Calculated properties

[r2SCAN] alpha-SnO in P4/nmm, K on Sn's site, charge -1 (remark: such values missed their lab check): initial-state O 1s core-level binding-energy shift relative to the perfect crystal, averaged over 4 atoms 2.6 Å from the defect center = -0.70 eV
[r2SCAN] wurtzite ZnO in P63mc, Ag on Zn's site next to Sn on Zn's site, charge +1 (remark: such values missed their lab check): initial-state O 1s core-level binding energy shift relative to the pristine crystal for an atom 1.5 Å from the defect center = 0.38 eV, initial-state O 1s core-level binding energy shift relative to the pristine crystal for an atom 1.6 Å from the defect center = 0.56 eV, initial-state O 1s core-level binding-energy shift relative to the perfect crystal, averaged over 2 atoms 2.9 Å from the defect center = 0.93 eV, initial-state O 1s core-level binding-energy shift relative to the perfect crystal, averaged over 2 atoms 3.3 Å from the defect center = -0.18 eV, initial-state O 1s core-level binding energy shift relative to the pristine crystal for an atom 3.5 Å from the defect center = 0.93 eV, initial-state O 1s core-level binding energy shift relative to the pristine crystal for an atom 4.4 Å from the defect center = 0.57 eV